r2SCAN with spin–orbit coupling gives ScVRh4Ga2 (P4/mmm, no. 123) a mL(V) with spins along the a direction of -0.021 Bohr magnetons and a mL(Rh) with spins along the a direction of -0.004 Bohr magnetons.
r2SCAN with spin–orbit coupling predicts that NiPt3 (Cmmm, no. 65) has a mL(Ni) with spins along the a direction of 0.032 Bohr magnetons and an orbital contribution to the Ni magnetic moment with spins oriented along the c axis of 0.006 Bohr magnetons.
r2SCAN with spin–orbit coupling predicts that Mg14ZnCrO16 (Pmmm, no. 47) has a mL(Cr) with spins along the a direction of -0.016 Bohr magnetons.
r2SCAN with spin–orbit coupling predicts that CrNiPt2 (I4/mmm, no. 139) has a m_orb(Cr) for M ∥ [1 −1 0] of 0.050 Bohr magnetons, a m_orb(Ni) for M ∥ [1 −1 0] of 0.028 Bohr magnetons and an orbital contribution to the Ni magnetic moment with spins oriented along the c axis of 0.025 Bohr magnetons.
r2SCAN with spin–orbit coupling predicts that Ca3MnAl3Si2 (P-62m, no. 189) has an orbital contribution to the Mn magnetic moment with spins oriented along the c axis of 0.014 Bohr magnetons and a mL(Mn) with spins along the a direction of 0.019 Bohr magnetons.
r2SCAN with spin–orbit coupling gives Mn4Co3Rh (I4/mmm, no. 139) an orbital contribution to the Mn magnetic moment with spins oriented along the c axis of 0.017 Bohr magnetons and a mL(Mn) with spins along the a direction of 0.017 Bohr magnetons.
r2SCAN with spin–orbit coupling gives FeIr3 (I4/mmm, no. 139) an orbital contribution to the Fe magnetic moment with spins oriented along the c axis of 0.076 Bohr magnetons and a mL(Fe) with spins along the a direction of 0.102 Bohr magnetons.
r2SCAN with spin–orbit coupling gives FeIr2 (Cmcm, no. 63) an iron orbital moment m_orb for the [0 −0.31 1] spin direction of 0.098 Bohr magnetons and a mL(Fe) with spins along the a direction of 0.086 Bohr magnetons.
r2SCAN with spin–orbit coupling gives ZrCo2Ni (P4/mmm, no. 123) an orbital contribution to the Zr magnetic moment with spins oriented along the c axis of 0.000 Bohr magnetons, an orbital contribution to the Ni magnetic moment with spins oriented along the c axis of 0.007 Bohr magnetons and a mL(Zr) with spins along the a direction of -0.009 Bohr magnetons.
r2SCAN with spin–orbit coupling gives Y2MnFe (R3m) an orbital contribution to the Mn magnetic moment with spins oriented along the c axis of 0.002 Bohr magnetons, an orbital contribution to the Fe magnetic moment with spins oriented along the c axis of 0.027 Bohr magnetons and a mL(Mn) with spins along the a direction of 0.011 Bohr magnetons.
r2SCAN with spin–orbit coupling gives CaNiAs (P63/mmc, no. 194) an orbital contribution to the As magnetic moment with spins oriented along the c axis of 0.000 Bohr magnetons and a mL(As) with spins along the a direction of 0.003 Bohr magnetons.
r2SCAN with spin–orbit coupling predicts that MoCrRuPt (Pmmm) has a mL(Ru) with spins along the a direction of 0.014 Bohr magnetons and a mL(Pt) with spins along the a direction of 0.011 Bohr magnetons.
r2SCAN with spin–orbit coupling gives NaMnGe2O6 (C2/c, no. 15) a manganese orbital moment m_orb for the [1 0 −0.41] spin direction of -0.004 Bohr magnetons.
r2SCAN with spin–orbit coupling predicts that ScZrMnNi3 (R3m, no. 160) has a mL(Mn) with spins along the a direction of 0.018 Bohr magnetons.
r2SCAN with spin–orbit coupling predicts that Hf2FeAg (P4/mmm, no. 123) has an orbital contribution to the Hf magnetic moment with spins oriented along the c axis of -0.034 Bohr magnetons and a mL(Hf) with spins along the a direction of -0.028 Bohr magnetons.
r2SCAN with spin–orbit coupling predicts that Fe2Ni2Ir (C2/m) has an iron orbital moment m_orb for the [0.19 0 1] spin direction of 0.077 Bohr magnetons, a nickel orbital moment m_orb for the [0.19 0 1] spin direction of 0.040 Bohr magnetons, an iridium orbital moment m_orb for the [0.19 0 1] spin direction of 0.089 Bohr magnetons, an iron orbital moment m_orb for the [1 0 0.72] spin direction of 0.071 Bohr magnetons, a nickel orbital moment m_orb for the [1 0 0.72] spin direction of 0.058 Bohr magnetons and an iridium orbital moment m_orb for the [1 0 0.72] spin direction of 0.084 Bohr magnetons.